[r2SCAN+rVV10] F-43m SiGe(110) on I-42d CuInS2(110): work of separation = 1.97 J m⁻², shortest interfacial contact distance = 2.23 Å, interface dipole Δ = 0.242 eV
[r2SCAN+rVV10] rhombohedral PdCoO₂ (011̄2) deposited on cubic Fe (110): work of separation = 3.36 J m⁻², shortest interfacial contact distance = 2.01 Å, contact potential difference Φ(PdCoO₂) − Φ(Fe) = 0.0685 eV
[r2SCAN+rVV10] Ccce AuSn4(010) on Pa-3 RuTe2(100): shortest interfacial contact distance = 2.67 Å, interface dipole Δ = -0.512 eV
[r2SCAN+rVV10 with HSE06 band edges] chalcopyrite-type CuPN₂ (101)/cubic PbSe (100) heterojunction: valence band offset Ev(CuPN₂) − Ev(PbSe) = -1.49 eV, conduction band offset Ec(CuPN₂) − Ec(PbSe) = 1.49 eV
[r2SCAN+rVV10] zinc-blende AlSb (111)B deposited on corundum-type Mg₄Nb₂O₉ (0001): work of separation = 1.57 J m⁻², shortest interfacial contact distance = 1.80 Å, interface dipole Δ = 2.63 eV
[r2SCAN+rVV10] columbite MgNb₂O₆ (100) deposited on orthorhombic CaNb₂O₄ (010): work of separation = 2.83 J m⁻², shortest interfacial contact distance = 2.02 Å, interface dipole Δ = -0.524 eV
[r2SCAN+rVV10] SrO (001) (rock salt structure) with a Sn (100) overlayer: separation between the metal and substrate slabs = 2.96 Å
[r2SCAN+rVV10] orthorhombic MoO₃ (100) deposited on orthorhombic GeSe (001): work of separation = 0.341 J m⁻², shortest interfacial contact distance = 2.81 Å, interface dipole Δ = 1.99 eV
[r2SCAN+rVV10] tetragonal FeNi (100) deposited on trigonal La₂O₃ (0001): shortest interfacial contact distance = 1.95 Å, interface dipole Δ = 1.67 eV
[r2SCAN+rVV10 with HSE06 band edges] I41/amd TiO2(101) on Pnma K2SO4(010): valence band offset Ev(TiO₂) − Ev(K₂SO₄) = 0.501 eV, conduction band offset Ec(TiO₂) − Ec(K₂SO₄) = -3.49 eV
[r2SCAN+rVV10] CsCl-type PrHg (110) deposited on C15 MgCu₂ (110): work of separation = 2.25 J m⁻², shortest interfacial contact distance = 2.52 Å, contact potential difference Φ(PrHg) − Φ(MgCu₂) = -0.834 eV
[r2SCAN+rVV10] perovskite LaLuO₃ (001) deposited on cubic PbS (110): work of separation = 1.16 J m⁻², shortest interfacial contact distance = 2.29 Å, interface dipole Δ = -0.564 eV
[r2SCAN+rVV10 with HSE06 band edges] orthorhombic NaAlF₄ (010)/α-CdP₂ (100) heterojunction: valence band offset Ev(NaAlF₄) − Ev(CdP₂) = -5.19 eV, conduction band offset Ec(NaAlF₄) − Ec(CdP₂) = 1.99 eV
[r2SCAN+rVV10] Au(001) on Li3PO4(010) (lithiophosphate structure): separation between the metal and substrate slabs = 2.61 Å
[r2SCAN+rVV10 with HSE06 band edges] trigonal Ta₂C (0001)/cubic Ar (111) Schottky contact (remark: this method failed a lab check: a barrier's change between two metals on one substrate): electron injection barrier = 4.34 eV, hole injection barrier = 6.07 eV
[r2SCAN+rVV10 with HSE06 band edges] CdI₂/PtSeS bilayer (remark: this method failed a lab check: barrier for holes): valence band offset Ev(PtSeS) − Ev(CdI₂) = 0.0109 eV
[r2SCAN+rVV10] hexagonal TaB₂ (101̄1) deposited on cubic Y₂O₃ (110) (remark: this method failed a lab check: work of separation): work of separation = 1.28 J m⁻²
[r2SCAN+rVV10 with HSE06 band edges] F-43m TiNiSn(110) on Fd-3m Ge(110): valence band offset Ev(TiNiSn) − Ev(Ge) = -0.146 eV, conduction band offset Ec(TiNiSn) − Ec(Ge) = -0.222 eV
[r2SCAN meta-GGA] LiCu₄ in I4/m: atomic volume = 11.6 Å³ per atom
[r2SCAN+rVV10 with HSE06 band edges] pyrite-type RuSe₂ (100)/cubic PbS (100) heterojunction: valence band offset Ev(RuSe₂) − Ev(PbS) = -0.487 eV, conduction band offset Ec(RuSe₂) − Ec(PbS) = 0.296 eV
[r2SCAN+rVV10] orthorhombic NiGe (001) deposited on rhombohedral CaPdF₆ (011̄2) (remark: this method failed a lab check: work of separation): work of separation = 2.37 J m⁻²
[r2SCAN+rVV10 with HSE06 band edges] pyroxene-type BiGaO₃ (001)/cubic GaP (110) heterojunction: valence band offset Ev(BiGaO₃) − Ev(GaP) = -1.77 eV, conduction band offset Ec(BiGaO₃) − Ec(GaP) = -1.05 eV
[r2SCAN+rVV10] trigonal CaZn₂P₂ (0001) deposited on cubic AlP (111)A: work of separation = 1.47 J m⁻², shortest interfacial contact distance = 2.34 Å, interface dipole Δ = -0.478 eV
[r2SCAN+rVV10] tetragonal MoSi₂ (001) deposited on hexagonal Ti₃Se₄ (101̄0), lattice match 2: shortest interfacial contact distance = 2.41 Å, contact potential difference Φ(MoSi₂) − Φ(Ti₃Se₄) = 0.966 eV
[r2SCAN+rVV10 with HSE06 band edges] monoclinic BiScO₃ (010)/cubic ZnSe (110) heterojunction: valence band offset Ev(BiScO₃) − Ev(ZnSe) = -1.17 eV, conduction band offset Ec(BiScO₃) − Ec(ZnSe) = 0.0696 eV
[r2SCAN+rVV10] chalcopyrite ZnSiAs2 in I-42d, (110) surface: E_vac − E_VBM = 5.38 eV
[r2SCAN+rVV10] I41/a CaWO4(001) on C2/c BiVO4(010): work of separation = 1.35 J m⁻², shortest interfacial contact distance = 2.46 Å, interface dipole Δ = -0.455 eV
[r2SCAN with HSE06 band edges] MoN in contact with Ge (110) (remark: this method failed a lab check: a barrier's change between two nitrides or other such compounds on Si or Ge): electron injection barrier = 0.625 eV, hole injection barrier = 0.0277 eV
[r2SCAN+rVV10] P4/nmm HfSiS(001) on Pmc21 AlInN2(100) [wurtzite (11-20)] (remark: this method failed a lab check: work of separation): work of separation = 0.489 J m⁻²
[r2SCAN+rVV10] tetragonal Y₂BiO₂ (103) deposited on tetragonal WB (001): work of separation = 1.75 J m⁻², shortest interfacial contact distance = 2.12 Å, contact potential difference Φ(Y₂BiO₂) − Φ(WB) = -0.712 eV
[r2SCAN+rVV10 with HSE06 band edges] Fm-3m LiF(100) on Pnnm FeP2(101): valence band offset Ev(LiF) − Ev(FeP₂) = -4.30 eV, conduction band offset Ec(LiF) − Ec(FeP₂) = 5.94 eV
[r2SCAN+rVV10 with HSE06 band edges] P213 CoSi(110) on I-42d AgInS2(101) (remark: this method failed a lab check: a barrier's change between two metals on one substrate): electron injection barrier = 0.203 eV, hole injection barrier = 1.25 eV